Crystal, Space group, System, Method, Remark, Result
surface dissociation step Al(CH3)2Cl2* + * → Al(CH3)2Cl* + Cl* on Al/Ru-terminated RuAl(110), -, -, RPBE//rev-vdW-DF2, a bond is so stretched that an adsorbate may be little more than its pieces; no saddle was found on the path; further bonds break past the saddle; the top lies below the separated reactants or products, "forward barrier on the proposed reaction coordinate, measured from the adsorbed reactant -0.07 eV"
GaMe3 adsorbed on α-quartz SiO2(0001) with 9.7 F per nm², -, "coverage 0.70 per nm², intact", r2SCAN+rVV10, -, shortest nonbonded Ga···F distance between adsorbate Ga and surface F 2.53 angstrom
the aqueous cleavage of the Si-O bond of SiF3-OB(OH)2 (a cluster model of borosilicate glass) by acid hydrolysis with H3O⁺, -, "3 further explicit waters, etchant at 1 mol/L, associative path", LC-ωPBE-D3(BJ)/SMD//B3LYP-D4, "this method missed its lab check; probably too high, as the hydronium must stay beside the bond", G(TS4) − G(separated reactants) for Si-O cleavage at 25 °C 64.2 kJ/mol; free energy of the product complex with respect to the isolated reactants at 25 °C 37.2 kJ/mol
alpha-Al2O3, R-3c, "interstitial Ir, in its lowest form at each charge", DD-r2SCAN, the supercell may bias an open shell's anisotropy; not checked against measurements, "slope of defect formation energy vs. (001) biaxial tensile strain, charge state +2, Fermi level at VBM -231 meV/%; strain sensitivity of the defect formation energy under [100] uniaxial tensile stress, signed minimum over orientations (q = +2, Fermi level at VBM) -111 meV/%; formation energy change per unit tensile strain under [100] uniaxial stress, highest value over orientations, q = +2, EF at the valence band maximum -62 meV/%"
BN (boron nitride), "F-43m, cubic", "B replacing N at a full screw dislocation, Burgers vector 1/2⟨110⟩, line along ⟨110⟩, lowest core structure found, one defect per 10.2 Å of line", r2SCAN, -, "nearest-neighbor distance of B in bulk, q = -1 1.59 angstrom; Löwdin partial charge of B in the bulk for the -1 charge state -0.39 e; local magnetic moment of B in the bulk host, charge state -1 (Hirshfeld partitioning) 0.28 μ_B"
"F-covered monoclinic HfO2(-111), 18.3 F atoms/nm²", -, "reaction Hf* + F* + H2O(g) → Hf(OH)* + HF(g) at a top Hf atom (originally bonded to 6 F; already out on the surface, 6.3 Å from its lattice site), in a rebuilt form of the surface, 1.31 nm² cell", rev-vdW-DF2//r2SCAN+rVV10, "not checked against measurements; the surface has many rebuilt forms, and lower ones may exist; the surface is metastable, as it has a lower form", energy change on ligand uptake 0.50 eV
AlAs (aluminum arsenide), -, "H in an interstitial position adjacent to the As vacancy, charge +2, atom: Al with 3 As at 2.39 to 2.40 Å, 2.9 Å from the defect", r2SCAN ΔSCF, "such values missed their lab check, which had only other elements; one k-point can split like atoms by about 0.3 eV", "Al 2p core-electron binding energy shift (ΔCEBE) relative to the pristine lattice 1.21 eV; initial-state component of the aluminum 2p XPS chemical shift, referenced to the defect-free host 1.24 eV; final-state term of the Al 2p CLS (referenced to the defect-free bulk) -0.03 eV"
cubic yttrium oxide, "Ia-3, cubic", "interstitial C (C_i) diffusion, path: the lowest for long-range travel along one line, charge -2", DD-r2SCAN, not checked against measurements, migration barrier Em 1.59 eV
YF3(010), -, "reaction YBr* + F* + SiBr4(g) → YBr2* + SiFBr3(g) at a top Y atom (originally bonded to 8 F), 1.66 nm² cell", RPBE//r2SCAN+rVV10, not checked against measurements, energy change on ligand uptake -0.10 eV
bare Ir(111) surface, -, "C atom (bonded to H, 2 C and Co; C-C 1.50 to 1.51 Å, C-Co 2.02 Å) of intact adsorbed CoCp2, coverage 0.98 per nm²", r2SCAN on r2SCAN+rVV10 geometries, "partly dissociated, with a bond stretched by over 18%; may be in another magnetic state", atoms-in-molecules (AIM) charge on C in the ground state -0.10 e; q_Bader(C) with the core hole (hole charge included) -1.03 e; increase in the adsorbate's Bader electron population with the core hole (an overestimate of the charge transfer) 0.89
the second transition state in the aqueous cleavage of the Si-Si bond of Si(SiH3)2(OH)-SiH3 (a cluster model of silicon) by OH⁻, -, "6 further explicit waters, etchant at 1 mol/L, associative path; at this point: Si-Si breaks", B3LYP-D4/C-PCM, -, Si–Si distance to the leaving group 3.605 angstrom; imaginary-mode frequency νi (magnitude) 38 cm-1
pristine Mo(110), -, "band of the rock of CH3 bonded to three Mo (the higher in wavenumber of 2 such; one mode per cell) at the reacting site after the step AlMe3 → AlMe2* + Me*, 1.1 nm² cell", rev-vdW-DF2, not checked against measurements; the product may have lower forms, IR intensity per cell from the dynamic dipole normal to the surface 0.0 km/mol
bare Cu(111) surface, -, "Cl atom (bonded to Al; Cl-Al 2.08 Å) of intact adsorbed Al2Cl6, coverage 1.14 per nm²", RPBE ΔSCF on r2SCAN+rVV10 geometries, "not checked against measurements; partly dissociated, with a bond stretched by over 18%; at best metastable, as a reacted form is lower; the hole is probably overscreened in this small cell; a charge-transfer final state, so the main line may lie higher", "Cl 2p3/2 BE shift (after adding the work function of the surface without adsorbates, reference: Cl attached to Al in Al2Cl6 vapor) -2.07 eV"
H-terminated Ge(100)-(2×1) (one H per dimer atom), -, "etch step (*Ge)2(*GeH)GeH + HF(g) → (*Ge)2GeHF + *GeH2 (HF breaking the Ge-Ge dimer bond), 1.28 nm² cell", HSE06-D3(BJ)//r2SCAN+rVV10, not checked against measurements, E_ads = E(surface + reactant) − E(surface) − E(reactant) -0.20 eV
a bilayer of HfSSe (Se-Hf-S from the bottom) on HfSe2 in AbC AcB stacking, -, "sites lettered from the bottom, anions in capitals, strained to a common lattice", r2SCAN+rVV10, not checked against measurements, d_int (distance between the layers' facing atomic planes) 3.197 angstrom; potential step (top vacuum minus bottom vacuum) 128.4 mV; interlayer shear frequency ωS in the rigid-layer model 12.4 cm-1; rigid-layer compressional mode frequency 27.3 cm-1; net electron gain of the top layer from the bottom layer -1.30 ×10¹² cm⁻²
"Cl-substituted anatase TiO2 (I41/amd) ([Cl] = 1.8×10²¹ cm⁻³, 3.12% of O sites)", -, "periodic array of neutral dopants, at the undoped r2SCAN lattice, site symmetry m, no spin-orbit coupling", HSE06 on r2SCAN geometries, this method missed its lab check, "free-carrier optical mass for light polarised along c (rigid-band host, equal electron concentration) 10.8 mₑ; m_opt,⊥c (undoped host, RBA, matched electron concentration) 0.698 mₑ"
TiN(001)/amorphous Ta2O5/TiN(001), -, model's only Ta atom bonded to four O and one N in the amorphous Ta2O5 in a stack, PBEsol on r2SCAN geometries, atoms' shifts narrowly missed their lab check; one small model of the interface; the shift's zero is unsure by a few tenths of an eV, initial-state Ta 4f binding-energy shift (relative to the mean line 3 to 5.5 Å from the metal in the amorphous Ta2O5) 0.08 eV
Si (silicon), -, "substitutional Se atom adjacent to a substitutional Bi atom, charge 0, spin 1/2, about C3v symmetry, nucleus: Si with 4 Si at 2.34 to 2.36 Å, 5.79 Å from the atom with the most spin, mean of 3 alike", DD-PBE0 on HSE06 geometries, probably depends on the cell's size, local spin population from Voronoi analysis 0.006 electrons
symmetric Σ7 (321)[-111] tilt grain boundary in NiAl (CsCl structure) decorated with Co on Al sites, -, 3.26 solute atoms per nm², r2SCAN + Landauer transport, this method missed its lab check on pure metals' clean boundaries; the functionals differ widely on the added resistance; what a magnetic solute adds depends strongly on the functional; may not be converged, solute-induced increase in specific grain boundary resistance 0.059 fΩ m²; RA 0.798 fΩ m²; mean electron reflectance 45.5 %; Landauer–Büttiker conductance per unit area 0.5702 ×10¹⁵ S/m²
a-GaZnO (Ga:Zn = 1:2), -, "O atom (bonded to 1 Ga and 2 Zn; 3.20 Å from the defect) at an O vacancy with one H 4.0 Å away (charge -1; as H on metal; the missing O was bonded to 1 Ga and 2 Zn; the metals nearest to the vacant site are Zn at 1.4 Å, Zn at 1.7 Å, Ga at 2.1 Å, Ga at 3.1 Å and Zn at 3.2 Å)", HSE06 on r2SCAN geometries, "such values missed their lab check; a learned potential made the glass; metals trap two of the electrons, and in HSE06 such forms are almost never as stable as charge +1", NQCC C_Q for ¹⁷O 6.57 MHz
TaN, P-62m, "Ti migration by the vacancy mechanism, on Ta's site, paired with a vacancy of Ta", RPBE on r2SCAN geometries, not checked against measurements; may not be converged with the cell's size, "vacancy–solute binding energy, positive for attraction -0.19 eV"
Ru(0001) with one hcp-bound O atom per four top-layer Ru atoms (2×2 periodicity), -, "Cl atom (bonded to W, and to Ru of the surface) of intact adsorbed WOCl4, coverage 0.99 per nm²", r2SCAN on r2SCAN+rVV10 geometries, "at best metastable, as a reacted form is lower", atoms-in-molecules (AIM) charge on Cl in the ground state -0.54 e; q_Bader(Cl) with the core hole (hole charge included) 0.00 e; increase in the adsorbate's Bader electron population with the core hole (an overestimate of the charge transfer) 0.61
amorphous In-Ga-Zn oxide (In:Ga:Zn = 2:3:1), -, "Zn atom (bonded to 4 O; 3.49 Å from the defect) at an O vacancy (charge 0; the missing O was bonded to 1 In and 2 Ga; nearest metals In at 1.3 Å, Ga at 1.8 Å, Ga at 2.4 Å, In at 3.3 Å and Zn at 3.5 Å)", r2SCAN, such values missed their lab check; a learned potential made the glass, nuclear quadrupole coupling constant C_Q of ⁶⁷Zn 15.9 MHz; η (EFG) 0.60
beta-gallium oxide, -, "O vacancy adjacent to Ca substituting for Ga, charge +2, spin 1/2, on the Ga site with 4 O at a mean 1.84 Å and the O site with 3 Ga at a mean 1.91 Å, about C1 symmetry, nucleus: O with 3 Ga at 1.85 to 1.99 Å, 2.58 Å from the atom with the most spin", HSE06, -, isotropic hyperfine parameter a for ¹⁷O -26.0 MHz; anisotropic ¹⁷O hyperfine coupling constant b (A∥ = a + 2b) -20.0 MHz; CQ(¹⁷O) 3.62 MHz; quadrupole asymmetry parameter 0.10; local spin population from Voronoi analysis 0.114 electrons; atomic s spin population ρs (PAW sphere) 0.004 electrons
GaN (gallium nitride), -, "S substituting for N adjacent to B substituting for Ga, charge +1, Cs symmetry, local vibrational mode: the highest of 8", r2SCAN, -, "fractional contribution of the defect's boron atom to the kinetic energy of the mode 0.57; fraction of the mode's kinetic energy on an N atom 1.59 Å from the defect's B (larger fraction of 2 such atoms) 0.11; mode kinetic energy fraction on N at 1.59 Å from the defect B atom (lower value of 2 such neighbors) 0.09; modal KE fraction (N neighbour, 1.60 Å from defect B) 0.07; tilt of the defect B atom's oscillation direction away from the c-axis 87 degrees"
a Ge dangling bond (backed by two Si and one Ge) near the interface of SiO2 on relaxed Si0.5Ge0.5(001), -, "0.5 Å into the Si0.5Ge0.5 from interface 2, total charge 0, reaction: Ge-H + HF → Ge-F + H2", HSE06 + transition-state theory with a kT/h prefactor, one path at one site in one model; the products have a lower arrangement; not checked against measurements, log10 of the ZPE-corrected reverse rate constant in s⁻¹ at 125 °C 0.0; log10 of the ZPE-corrected reverse rate constant in s⁻¹ at 400 °C 5.5
monoclinic zirconia, "P21/c, monoclinic", "La substituting for Zr adjacent to Cl substituting for O, charge +1, spin 1/2, on the O site with 3 Zr at a mean 2.09 Å, about C1 symmetry, nucleus: Zr with 6 O at 2.03 to 2.32 Å and 1 Cl at 2.49 Å, 2.32 Å from the atom with the most spin", r2SCAN on HSE06 geometries, this charge is never the stable one, quadrupolar coupling constant of ⁹¹Zr 61.3 MHz; local spin population from Voronoi analysis -0.008 electrons
monoclinic hafnium oxide, -, "Ta substituting for Hf adjacent to Ba substituting for Hf, charge -2, spin 1/2, about C1 symmetry, nucleus: Ba with 7 O at 2.36 to 2.59 Å, part of the defect, 3.35 Å from the atom with the most spin", DD-PBE0 on HSE06 geometries, -, local spin population from Voronoi analysis 0.001 electrons
an O vacancy near the interface of amorphous ZrO2 on amorphous Al2O3, -, 0.1 Å into the amorphous Al2O3 from interface 1, HISS, one site in one model; one charge is only metastable; the glass itself may hold the carrier; the defect moves or rebonds away from this site; a nearby site is lower; a lower state of another sort isn't counted; the same calculation in HSE06 missed its lab check, "E(+1/0) − EV, with EV of amorphous ZrO2 6.20 eV"
gaseous CoCp(CO)(SMe2), -, name: carbonyl(cyclopentadienyl)(dimethyl sulfide)cobalt, ωB97M-V//ωB97X-D3(BJ), not checked against measurements; spin-contaminated, "VDE (fragmented anion, loosely held together) 1.51 eV"
reaction 13/5 Ti5Si3(s) + SiH2Cl2(g) → 11/5 Ti5Si4(s) + TiCl2(s) + TiH2(s), -, -, RPBE//rev-vdW-DF2, not checked against measurements, reaction energy (electronic) -1.67 eV; ΔG at 200 °C with each gas at 1 bar -0.47 eV; ΔG at 300 °C with each gas at 1 bar -0.24 eV; ΔG at 400 °C with each gas at 1 bar 0.00 eV
"Si-C scission of SiF3-CH2F by F⁻ in water, modelling a low-k film before or after plasma exposure", -, "3 further explicit waters, etchant at 1 mol/L, associative path", r2SCAN-D4/SMD//B3LYP-D4, "this method missed its lab check; no saddle was found, so a constrained structure stands in for it", free energy of the Si–F bond-forming transition state TS1 relative to the isolated reactants at 25 °C 27.4 kJ/mol